Compound & Symmetry & Method & Result \\
\hline
Li2TeO4 & P4122 & r2SCAN+rVV10 & DOS effective mass of electrons m_de 0.62 m₀; DOS effective mass m_d* for holes 10.44 m₀; minimum energy separation to the next conduction band for states near the CBM 0.97 eV; electron effective mass in the lightest direction 0.64 m₀; effective electron mass m_n* in the direction of largest mass 0.65 m₀; abs(E_c↑ − E_c↓) 0.00 eV \\
Si3C2N6 & R-3c & a calculation of effective masses (r2SCAN on HSE06's structure, without spin-orbit coupling) & DOS effective mass of electrons m_de 4.07 m₀; DOS effective mass m_d* for holes 1.95 m₀; ⟨m_h*⟩ 1.17 m₀; minimum energy separation to the next conduction band for states near the CBM 0.00 eV; electron effective mass in the lightest direction 0.93 m₀; effective electron mass m_n* in the direction of largest mass 2.67 m₀ \\
ordered K0.5Na0.5BiTiO4 & P21 & r2SCAN+rVV10 & DOS effective mass of electrons m_de 2.77 m₀; DOS effective mass m_d* for holes 5.38 m₀; minimum energy separation to the next conduction band for states near the CBM 0.00 eV; electron effective mass in the lightest direction 0.75 m₀; abs(E_c↑ − E_c↓) 0.00 eV; CB to CB+1 separation ΔE at the CBM k-point 0.00 eV \\
BeZnS2 & P41212 & DFT (r2SCAN) & DOS effective mass of electrons m_de 0.71 m₀; DOS effective mass m_d* for holes 2.03 m₀; minimum energy separation to the next conduction band for states near the CBM 0.17 eV; electron effective mass in the lightest direction 0.19 m₀; effective electron mass m_n* in the direction of largest mass 1.43 m₀; abs(E_c↑ − E_c↓) 0.00 eV \\
Ga2S3 & P-3c1 & r2SCAN+rVV10, without spin-orbit coupling, at 300 K & DOS effective mass of electrons m_de 0.43 m₀; DOS effective mass m_d* for holes 4.43 m₀ \\
SnLi2TeO6 & Pnn2 & r2SCAN+rVV10 & DOS effective mass of electrons m_de 0.45 m₀; DOS effective mass m_d* for holes 3.81 m₀; minimum energy separation to the next conduction band for states near the CBM 1.58 eV; electron effective mass in the lightest direction 0.40 m₀; effective electron mass m_n* in the direction of largest mass 0.58 m₀; abs(E_c↑ − E_c↓) 0.00 eV \\
MgTiSnO10As2 & P-1 & r2SCAN+rVV10 & DOS effective mass of electrons m_de 5.60 m₀; DOS effective mass m_d* for holes 17.51 m₀; minimum energy separation to the next conduction band for states near the CBM 0.00 eV; electron effective mass in the lightest direction 1.52 m₀; effective electron mass m_n* in the direction of largest mass 14.67 m₀; abs(E_c↑ − E_c↓) 0.00 eV \\
BiSr4O7 & P21 & r2SCAN+rVV10 & DOS effective mass of electrons m_de 6.25 m₀; DOS effective mass m_d* for holes 4.53 m₀; minimum energy separation to the next conduction band for states near the CBM 0.00 eV; electron effective mass in the lightest direction 5.77 m₀; effective electron mass m_n* in the direction of largest mass 26.05 m₀; abs(E_c↑ − E_c↓) 1.65 eV \\
Zn3Al4O9 & R3m & a calculation of effective masses (r2SCAN on HSE06's structure, without spin-orbit coupling) & DOS effective mass of electrons m_de 0.42 m₀; DOS effective mass m_d* for holes 4.39 m₀; ⟨m_h*⟩ 3.08 m₀; minimum energy separation to the next conduction band for states near the CBM 0.61 eV; electron effective mass in the lightest direction 0.38 m₀; effective electron mass m_n* in the direction of largest mass 0.61 m₀ \\
Sb(SO4)F3 & P213 & r2SCAN+rVV10 & DOS effective mass of electrons m_de 0.76 m₀; DOS effective mass m_d* for holes 41.06 m₀; minimum energy separation to the next conduction band for states near the CBM 0.99 eV; electron effective mass in the lightest direction 0.78 m₀; effective electron mass m_n* in the direction of largest mass 0.78 m₀; abs(E_c↑ − E_c↓) 0.00 eV \\
GaAsO4 & Pnma & r2SCAN+rVV10 & DOS effective mass of electrons m_de 0.36 m₀; DOS effective mass m_d* for holes 4.34 m₀; minimum energy separation to the next conduction band for states near the CBM 2.16 eV; electron effective mass in the lightest direction 0.33 m₀; effective electron mass m_n* in the direction of largest mass 0.40 m₀; abs(E_c↑ − E_c↓) 0.00 eV \\
ordered In0.5GaAl0.5O3 & Pna21 & r2SCAN+rVV10 & DOS effective mass of electrons m_de 0.28 m₀; DOS effective mass m_d* for holes 16.01 m₀; minimum energy separation to the next conduction band for states near the CBM 2.13 eV; electron effective mass in the lightest direction 0.28 m₀; effective electron mass m_n* in the direction of largest mass 0.29 m₀; abs(E_c↑ − E_c↓) 0.00 eV \\
lead-tin yellow type I (SnPb2O4) & P42/mbc & a calculation of effective masses (r2SCAN on HSE06's structure, without spin-orbit coupling) & DOS effective mass of electrons m_de 0.34 m₀; DOS effective mass m_d* for holes 4.32 m₀; ⟨m_h*⟩ 2.17 m₀; minimum energy separation to the next conduction band for states near the CBM 0.19 eV; electron effective mass in the lightest direction 0.35 m₀; effective electron mass m_n* in the direction of largest mass 0.36 m₀ \\
ThZnN2 & P3m1 & a calculation of effective masses (r2SCAN on HSE06's structure, without spin-orbit coupling) & DOS effective mass of electrons m_de 0.38 m₀; DOS effective mass m_d* for holes 2.98 m₀; ⟨m_h*⟩ 0.75 m₀; minimum energy separation to the next conduction band for states near the CBM 2.04 eV; electron effective mass in the lightest direction 0.33 m₀; effective electron mass m_n* in the direction of largest mass 0.55 m₀ \\
SrLi2GeS4 & I-42m & DFT (r2SCAN) & DOS effective mass of electrons m_de 0.45 m₀; DOS effective mass m_d* for holes 0.91 m₀; minimum energy separation to the next conduction band for states near the CBM 2.08 eV; electron effective mass in the lightest direction 0.41 m₀; effective electron mass m_n* in the direction of largest mass 0.49 m₀; abs(E_c↑ − E_c↓) 0.00 eV \\
SnSO4F2 & P21/c & r2SCAN+rVV10 & DOS effective mass of electrons m_de 0.55 m₀; DOS effective mass m_d* for holes 6.58 m₀; minimum energy separation to the next conduction band for states near the CBM 1.03 eV; electron effective mass in the lightest direction 0.53 m₀; effective electron mass m_n* in the direction of largest mass 0.60 m₀; abs(E_c↑ − E_c↓) 0.00 eV \\
Al7Cu3O12 & P-31m & DFT (r2SCAN) & DOS effective mass of electrons m_de 1.22 m₀; DOS effective mass m_d* for holes 7.67 m₀; minimum energy separation to the next conduction band for states near the CBM 1.74 eV; electron effective mass in the lightest direction 0.78 m₀; effective electron mass m_n* in the direction of largest mass 1.82 m₀; abs(E_c↑ − E_c↓) 0.00 eV \\
Ga2BeSe4 & I-4 & r2SCAN+rVV10, without spin-orbit coupling, at 300 K & DOS effective mass of electrons m_de 0.30 m₀; DOS effective mass m_d* for holes 1.85 m₀ \\
Dy2Hf2O7 & Fd-3m & r2SCAN+rVV10 & DOS effective mass of electrons m_de 0.63 m₀; DOS effective mass m_d* for holes 3.92 m₀; minimum energy separation to the next conduction band for states near the CBM 1.86 eV; electron effective mass in the lightest direction 0.65 m₀; effective electron mass m_n* in the direction of largest mass 0.65 m₀; abs(E_c↑ − E_c↓) 0.00 eV \\
GaKO2 & I-42d & DFT (r2SCAN) & DOS effective mass of electrons m_de 0.40 m₀; DOS effective mass m_d* for holes 4.62 m₀; r2SCAN-calculated average m_h* 4.12 m₀; minimum energy separation to the next conduction band for states near the CBM 3.68 eV; electron effective mass in the lightest direction 0.39 m₀; effective electron mass m_n* in the direction of largest mass 0.41 m₀ \\
PbGaF7 & P21 & r2SCAN+rVV10 & DOS effective mass of electrons m_de 0.46 m₀; DOS effective mass m_d* for holes 22.79 m₀; minimum energy separation to the next conduction band for states near the CBM 2.21 eV; electron effective mass in the lightest direction 0.42 m₀; effective electron mass m_n* in the direction of largest mass 0.51 m₀; abs(E_c↑ − E_c↓) 0.00 eV \\
TlGa2(BO3)3 & P-3c1 & r2SCAN+rVV10 & DOS effective mass of electrons m_de 0.76 m₀; DOS effective mass m_d* for holes 10.32 m₀; minimum energy separation to the next conduction band for states near the CBM 0.00 eV; electron effective mass in the lightest direction 0.53 m₀; effective electron mass m_n* in the direction of largest mass 1.79 m₀; abs(E_c↑ − E_c↓) 0.00 eV \\
Zn12CdMg11O24 & P-3m1 & r2SCAN+rVV10 & DOS effective mass of electrons m_de 0.30 m₀; DOS effective mass m_d* for holes 9.34 m₀; minimum energy separation to the next conduction band for states near the CBM 1.23 eV; electron effective mass in the lightest direction 0.30 m₀; effective electron mass m_n* in the direction of largest mass 0.31 m₀; abs(E_c↑ − E_c↓) 0.00 eV \\
AlLaSrGeO6 & F-43m & DFT (r2SCAN) & DOS effective mass of electrons m_de 0.38 m₀; DOS effective mass m_d* for holes 4.99 m₀; minimum energy separation to the next conduction band for states near the CBM 0.60 eV; electron effective mass in the lightest direction 0.38 m₀; effective electron mass m_n* in the direction of largest mass 0.38 m₀; abs(E_c↑ − E_c↓) 0.00 eV \\